First-principles data

r2SCAN gives Co4Ni2Pt3 (C2/m) a mass density of 13.75 g/cm³, an avg. NN distance rNN of 2.466 Å, a lattice parameter a of 4.584 Å, a b-axis lattice constant of 7.919 Å, a lattice parameter c of 6.244 Å and a β angle of the conventional unit cell of 90.43 deg.
PBEsol gives ZnTiIrGa (F-43m) a mass density of 11.01 g/cm³, an avg. NN distance rNN of 2.639 Å, a lattice parameter a of 6.094 Å and an average Zn-site bond length (8 nearest neighbors) of 2.639 Å.
HSE06 predicts that Ti2Ru3P2 (R3m) has a mass density of 7.867 g/cm³, an avg. NN distance rNN of 2.463 Å, a lattice parameter a of 4.097 Å, a lattice parameter c of 20.08 Å and a mean first-shell distance at the P site of 2.716 Å.
HSE06 predicts that Hf3TiO8 (I-42m) has a mass density of 9.053 g/cm³, an avg. NN distance rNN of 1.970 Å, a lattice parameter a of 5.010 Å, a lattice parameter c of 10.40 Å and an average Ti-site bond length (4 nearest neighbors) of 1.842 Å.
HSE06 predicts that CaC2N2Se2 (C2/c) has a mass density of 3.061 g/cm³, an avg. NN distance rNN of 1.542 Å, a lattice parameter a of 10.41 Å, a b-axis lattice constant of 6.546 Å, a lattice parameter c of 7.962 Å and a β angle of the conventional unit cell of 89.60 deg.
r2SCAN gives Hf3TiC2Ge2 (P3m1) a mass density of 10.26 g/cm³, an avg. NN distance rNN of 2.374 Å, a lattice parameter a of 3.248 Å, a lattice parameter c of 13.33 Å and an average Hf-site bond length (3 nearest neighbors) of 2.261 Å.
r2SCAN gives Cs2SeF2Br3Cl (Fmm2) a mass density of 3.773 g/cm³, an avg. NN distance rNN of 2.595 Å, a lattice parameter a of 10.33 Å, a b-axis lattice constant of 10.50 Å, a lattice parameter c of 10.69 Å and a ⟨dNN⟩ for Cl of 2.444 Å.
HSE06 predicts that LiCl3 (R-3m) has a mass density of 2.017 g/cm³, an avg. NN distance rNN of 2.342 Å, a lattice parameter a of 3.903 Å and an average Li-site bond length (6 nearest neighbors) of 2.589 Å.